1. TiSi2 (space group Fddd), randomly placed Cl atoms on Si sites, 2.9 per 100 lattice sites, or 4% of the Si sites: PBEsol density of states at the Fermi level 0.30 states/(eV atom)
2. RuAl (space group No. 221), Ta randomly substituted for Al, 2.8 defects per 100 lattice sites, i.e. 6% of the Al sublattice: LDA on PBEsol geometries density of states at the Fermi level 0.77 states/(eV atom)
3. Ta₂N (space group No. 164), free-standing (0001) slab, 2.94 nm thick,, 18 atomic planes, both surfaces ending in Ta 1.26 Å above the adjacent N plane as cut: RPBE on rescaled r2SCAN geometries density of states at the Fermi level 0.486 states/(eV atom)
4. Rh (space group No. 225), Ti randomly substituted for Rh, 12.0 defects per 100 lattice sites: PBEsol density of states at the Fermi level 1.1 states/(eV atom)
5. W (space group No. 229), Ta randomly substituted for W, 12.0 defects per 100 lattice sites: r2SCAN on PBEsol geometries density of states at the Fermi level 0.34 states/(eV atom)
6. Ta (space group No. 229), Cu randomly substituted for Ta, 12.0 defects per 100 lattice sites: LDA on PBEsol geometries density of states at the Fermi level 1.0 states/(eV atom)